formula; space group; system; functional; calculated min. direct gap [eV]
Ga3PAsSb; No. 44; +0.5% equibiaxial strain in (001); HSE06@PBE; 0.981